crystal	space group	system	functional	remark	result
RhPt4	R-3m	(0001) surface, 11.2 Å film	AM05	-	density of states within about 0.2 eV of the Fermi level 1.917 states/eV per atom
VMoRu	P4/nmm	(101) surface, 11.5 Å film	GGA-PBEsol	-	density of states within about 0.2 eV of the Fermi level 0.873 states/eV per atom
trigonal CuZnAs(0001) slab	#164	7.2 Å slab	r²SCAN	-	density of states within about 0.2 eV of the Fermi level 0.413 states/eV per atom
tetragonal V8N(100) slab	#136	12.9 Å slab	r²SCAN	-	density of states within about 0.2 eV of the Fermi level 1.042 states/eV per atom
trigonal PdAuCuSn2(11-20) slab	#156	6.6 Å slab	HSE	doubtful	density of states within about 0.2 eV of the Fermi level 0.406 states/eV per atom
Ti3Ru	P4/mmm	(110) surface, 8.6 Å film	r²SCAN	-	density of states within about 0.2 eV of the Fermi level 0.848 states/eV per atom
rhombohedral Pd3AuBi6Sb2(0001) slab	#148	7.9 Å slab	r2SCAN+SOC	doubtful: the cells may differ in a second way, such as a distortion that only some of them made, so their differences needn't come from the stated change	density of states within about 0.2 eV of the Fermi level 0.518 states/eV per atom
rhombohedral SrNiCu2(11-20) slab	#160	4.1 Å slab	AM05	-	density of states within about 0.2 eV of the Fermi level 0.540 states/eV per atom
BaRh2GeP	-	(100)-oriented film, roughly 8 Å in thickness, outermost Rh sites occupied by Ir	HISS	-	density of states within about 0.2 eV of the Fermi level 0.426 states/eV per atom
tetragonal Gd2AgZn(110) slab	#123	7.6 Å slab	r²SCAN	-	density of states within about 0.2 eV of the Fermi level 0.976 states/eV per atom; spin polarisation near the Fermi level 19.46 %; largest spin moment on one atom 7.497 μB
monoclinic Ba2Ca3Ag2(110) slab	#12	12.6 Å slab	HSE03	-	density of states within about 0.2 eV of the Fermi level 0.858 states/eV per atom
tetragonal NbSn2(001) slab	#139	9.3 Å slab	HSE	-	density of states within about 0.2 eV of the Fermi level 0.437 states/eV per atom
Hf3Si	Pm-3m	-	r²SCAN	-	density of states within about 0.2 eV of the Fermi level 0.749 states/eV per atom; mean Fermi velocity 4.064 10⁵ m/s
tetragonal CaPt2AlSi(100) slab	#129	8.3 Å slab	r2SCAN+SOC	-	density of states within about 0.2 eV of the Fermi level 0.435 states/eV per atom
tetragonal YIrSi3(100) slab	#107	8.3 Å slab	MS-PBEl	-	density of states within about 0.2 eV of the Fermi level 0.384 states/eV per atom
TiAl2	P63/mmc	(10-10) surface, 4.4 Å film	r²SCAN	-	density of states within about 0.2 eV of the Fermi level 0.899 states/eV per atom
tetragonal WPt4(110) slab	#87	8.8 Å slab	HSE	-	density of states within about 0.2 eV of the Fermi level 0.553 states/eV per atom
tetragonal Hf5MnFe4(101) slab	#123	12.2 Å slab	GGA-PBEsol	-	density of states within about 0.2 eV of the Fermi level 0.805 states/eV per atom; spin polarisation near the Fermi level -22.79 %; largest spin moment on one atom 2.581 μB
cubic MgTaRu2(110) slab	#225	4.4 Å slab	GGA-PBEsol	-	density of states within about 0.2 eV of the Fermi level 1.378 states/eV per atom
TaNb9	P4/mmm	-	GGA-PBEsol	-	density of states within about 0.2 eV of the Fermi level 1.485 states/eV per atom
RhZn8	I4/mmm	-	vdW-DF-cx	-	density of states within about 0.2 eV of the Fermi level 0.259 states/eV per atom
tetragonal TiNb2Cu(110) slab	#99	6.9 Å slab	r2SCAN+rVV10	-	density of states within about 0.2 eV of the Fermi level 0.984 states/eV per atom
Ba2AgO4	I4/mmm	(100) surface, 10.3 Å film	HSE	-	density of states within about 0.2 eV of the Fermi level 0.099 states/eV per atom
monoclinic Pt8PdAl2(001) slab	#12	17.8 Å slab	WC	-	density of states within about 0.2 eV of the Fermi level 0.812 states/eV per atom